Calculations on thortveitite-type Ca2As2O7 (C2/m) with PBE0 yield a calculated energy band gap of 6.52 eV.